Calculated properties

Compound  Space group  Functional  Result
orthorhombic Y3Sc4Ir4 intermetallic  #71  DFT-r2SCAN  ρλ product along the least favorable axis 46.0 ×10⁻¹⁶ Ω m²
tetragonal Mg2FePt9 intermetallic  #123  DFT-r2SCAN  ρλ product along the least favorable axis 22.5 ×10⁻¹⁶ Ω m²
ScHf3Te8  R-3m  r²SCAN+rVV10  ρλ product along the least favorable axis 96.3 ×10⁻¹⁶ Ω m²
Ag6UF12  R-3  DFT-r2SCAN  ρλ product along the least favorable axis 369 ×10⁻¹⁶ Ω m²; spin polarization of the current -99 %